When diffusion of the pair of substitutional Cu and a vacancy on Si sites along the Σ11 (113)[1-10] symmetric tilt grain boundary in fluorite CoSi2 is calculated with r2SCAN meta-GGA (remark: not checked against measurements), the defect formation energy at the boundary minus that of the same defect in bulk CoSi₂ is -3.02 eV.